Calculated properties

Within LDA, Br substituting for Se (next to 2 Cu and 2 Ge) in orthorhombic Cu2GeSe3 (space group Imm2) (1 in 15) is found to have a DOS near EF (about ±0.4 eV) of 0.282 states/eV per atom.
An Y substitutional on Au in fluorite-type AuIn2 (1 in 8) was studied in MS0 (remark: doubtful), where its DOS near EF (about ±0.4 eV) equals 0.334 states/eV per atom.
Within r²SCAN, a neutral Al vacancy in Hf3CrAl3Ge2 (space group P31m) (27-atom cell) is found to have a DOS near EF (about ±0.4 eV) of 0.500 states/eV per atom, a spin polarisation near the Fermi level of -19.41 %, a net magnetic moment of the simulation cell (spin only) of 4.797 μB and a largest local spin magnetic moment μ_spin of 2.618 μB.
An Y substitutional on Sr in Ag2CaSr2 (space group P4/mbm, tetragonal) (1 in 12) was studied in GGA-PBEsol, where its DOS near EF (about ±0.4 eV) equals 0.702 states/eV per atom.
A Mn substitutional on Pt (site 1 of 4) in β-NbPt3 (8.33% Mn) was studied in r2SCAN+rVV10, where its DOS near EF (about ±0.4 eV) equals 0.480 states/eV per atom, its spin polarisation near the Fermi level equals -14.53 %, its net magnetic moment of the simulation cell (spin only) equals 3.355 μB and its largest local spin magnetic moment μ_spin equals 3.844 μB.
Within r²SCAN, neutral antisite Tl on the Bi sublattice (site 2 of 3) in Bi3Cs4Tl (space group Pmm2, orthorhombic) (32-atom cell) is found to have a DOS near EF (about ±0.4 eV) of 0.416 states/eV per atom.
Within GGA-PBEsol, BaO6Ru2 (space group P-31m, trigonal) (remark: doubtful: the average over energy may be far from the value at the Fermi level itself, and can even change the other way) is found to have a DOS near EF (about ±0.4 eV) of 0.580 states/eV per atom.
Within vdW-DF3-opt2, Ca4AuAg2 (space group R-3m) is found to have a DOS near EF (about ±0.4 eV) of 0.691 states/eV per atom.